DFT results

## 3R-MoSSe [R3m, rhombohedral], at 6 GPa
r2SCAN+D3(BJ) results
volume: 17.4 Å³ per atom